{"formula": "clean W(110) surface", "case": "reaction Hf(NMe2)4 → C8H23HfN4* + H* (by C-H scission; Hf(NMe2)4 = tetrakis(dimethylamido)hafnium) at a full inhibitor layer of tris(dimethylamino)(methyl)silane (bound by SiMe(NMe2)3 → SiC5H15N2* + C2H6N*; 1.3 per nm²), lateral cell area: 1.48 nm²", "xc": "optB88-vdW//r2SCAN+rVV10", "remark": "not checked against measurements; an unconfirmed saddle; the inhibitors move aside, over an unknown barrier", "transition-state energy (relative to the separated reactants) [eV]": 0.86, "activation barrier (from the adsorbed state) [eV]": 1.94, "shift of the transition-state energy by the inhibitor (inhibited less uninhibited surface, each at its best site) [eV]": 3.79}